Calculated properties

compound	symmetry	functional	avg. 1NN shell distance (Ta site) [Å]
TiTa5	C2/m, #12	r²SCAN	2.955
Ta3CuAl2	Pm, #6	PBEsol	2.880